VTe<sub>2</sub> (P-6m2, No. 187), -1% biaxial strain parallel to (0001)
functional: r2SCAN+rVV10
(0001) out-of-plane strain: 0.428 %

InAlO<sub>3</sub> (Cmc2<sub>1</sub>, No. 36)
functional: r2SCAN+D3(BJ)
hole effective mass m<sub>h</sub>* harmonically averaged over directions: 1.750 m₀

Mg3CdO4 (Pmm2), on the lattice of Mg3ZnO4
functional: HSE06+BSE
ground-state direct-exciton binding energy: 0.534 eV
energy of the lowest optically active exciton: 3.505 eV
refractive index at 589 nm including excitonic effects: 1.884

MgMn3SeSTe2 (Pm)
functional: DFT-r2SCAN
remark: not the ground state
hole effective mass m<sub>h</sub>* harmonically averaged over directions: 0.319 m₀
maximum site-projected spin moment: 4.508 μB

TaNb<sub>3</sub>AsN<sub>3</sub> (Pmm2, No. 25)
functional: DFT-PBEsol
remark: without LO-TO splitting
highest-frequency Γ mode without LO–TO splitting: 566 cm^-1

Pt<sub>4</sub>ZnGe<sub>2</sub> (P4/mmm, No. 123)
functional: PET-OMat-S (machine-learned potential)
elastic constant C<sub>44</sub>: 30.23 GPa
Poisson's ratio (Voigt–Reuss–Hill average): 0.372
v<sub>L</sub> (polycrystal): 3.903 km/s
speed of sound (shear waves, polycrystal): 1.764 km/s
Debye temperature from elastic wave velocities: 234.5 K

MgY<sub>3</sub>O (Pm-3m, No. 221)
functional: DFT-PBEsol
remark: without LO-TO splitting
highest-frequency Γ mode without LO–TO splitting: 372 cm^-1

Ta<sub>2</sub>V<sub>2</sub>Si<sub>4</sub>SbP<sub>3</sub> (I4mm, No. 107)
functional: LAK
DOS within ~0.4 eV of E<sub>F</sub>: 0.231 states/eV per atom

RhNiAl2 (Fm-3m)
functional: DFT-PBEsol
ρ<sub>calc</sub>: 7.120 g/cc
average nearest-neighbor distance: 2.537 Å
cell length a: 5.859 Å
shortest distance between rhodium and a neighbouring atom: 2.537 Å

K<sub>2</sub>MgH<sub>3</sub>F (Immm, No. 71)
functional: DFT-PBEsol
speed of sound (shear waves, polycrystal): 3.203 km/s
Debye temperature from elastic wave velocities: 424.3 K

Ba<sub>2</sub>SH<sub>2</sub> (P-3m1, No. 164), at 4.5 GPa
functional: DFT-r2SCAN
static dielectric constant κ: 9.1

RhIn2 (P4/mmm)
functional: DFT-r2SCAN
V/N: 21.1 Å³ per atom

HfCo2Ag (P4/mmm)
functional: MS-B86bl
DOS within ~0.4 eV of E<sub>F</sub>: 0.402 states/eV per atom
spin polarization near the Fermi level: -70.88 %
maximum site-projected spin moment: 0.719 μB

FeRh<sub>3</sub>Al<sub>2</sub> (P4/mmm, No. 123), +3% [100] uniaxial strain
functional: DFT-PBEsol
magnetic moment per atom: 0.68 μB per atom

LaFeSb<sub>2</sub> (P4/nmm, No. 129)
functional: DFT-r2SCAN
remark: not the ground state; doubtful
ρ<sub>calc</sub>: 7.479 g/cc
average nearest-neighbor distance: 2.861 Å
cell length a: 4.362 Å
unit-cell edge length c: 10.23 Å
Fe-site bond length averaged over the 4 nearest neighbours: 2.525 Å

tetragonal AgK₂O₂Rb (#139)
functional: r2SCAN+D3(BJ)
formation energy from the elements: -1.09 eV per atom

ZnAlAsTe (R3m, No. 160)
functional: DFT-r2SCAN
calculated E<sub>g</sub>^dir: 1.582 eV

LiNaMoO4 (I-4)
functional: DFT-r2SCAN
remark: doubtful
hole effective mass m<sub>h</sub>* harmonically averaged over directions: 6.957 m₀

BeHg<sub>3</sub>Te<sub>4</sub> (P-4m2, No. 115)
functional: N12
Hill shear modulus: 17.19 GPa
Young's modulus (Voigt–Reuss–Hill average): 45.31 GPa
elastic constant C<sub>11</sub>: 66.07 GPa
elastic constant C<sub>12</sub>: 22.24 GPa
elastic constant C<sub>13</sub>: 34.39 GPa
elastic constant C<sub>33</sub>: 58.66 GPa

YAlO<sub>3</sub> (R-3c, No. 167), +2.4% biaxial strain parallel to (0001)
functional: GLLB-SC
calculated band gap: 8.16 eV

ZnScAlSSe<sub>3</sub> (P1, No. 1)
functional: DFT-PBEsol
incompressibility: 33 GPa

KCaI<sub>2</sub>Br (P1, No. 1), ε<sub>biax</sub> = +3% in the (001) plane, all other strains zero
functional: DFT-r2SCAN
remark: without LO-TO splitting
highest-frequency Γ mode without LO–TO splitting: 185 cm^-1

Cd2HgZnSe4 (Cm), +1.6% biaxial strain in the (001) plane
functional: Stillinger-Weber (force field)
total energy per atom referenced to zero strain: 4.017 meV/atom
mean biaxial stress (tension positive): 1.504 GPa

HfNb<sub>3</sub>C<sub>4</sub> (Pm-3m, No. 221)
functional: DFT (LDA)
Poisson's ratio (Voigt–Reuss–Hill average): 0.210
v<sub>L</sub> (polycrystal): 8.098 km/s
speed of sound (shear waves, polycrystal): 4.905 km/s
Debye temperature from elastic wave velocities: 723.9 K